Calculations on an O atom (bonded to 1 In, 1 Ga and 1 Zn; 3.24 Å from the defect) at interstitial H (charge -1; as a hydroxyl; nearest metals Ga at 2.5 Å, In at 2.8 Å, Zn at 3.1 Å, Ga at 3.2 Å and Zn at 5.4 Å) in low-density a-InGaZnO4 (ρ = 5.24 g/cm³) with LAK on r²SCAN geometries (remark: such values missed their lab check; a learned potential made the glass; it may ionize in a larger cell; metals trap two of the electrons, and in HSE06 such forms are almost never as stable as charge +1; includes a lasting rearrangement of the glass; the sign means little, as η is near 1) yield a ¹⁷O quadrupolar coupling constant C_Q of -4.00 MHz.